optB88-vdW gives LuBr2Cl [P1] a lowest optical phonon at the zone centre (negative if imaginary) of 50.11 cm⁻¹.
MACE-MPA-0+D3(BJ) (machine-learned potential) predicts that As4Se3 (tetraarsenic triselenide) [R-3m] has a lowest optical phonon at the zone centre (negative if imaginary) of 50.41 cm⁻¹.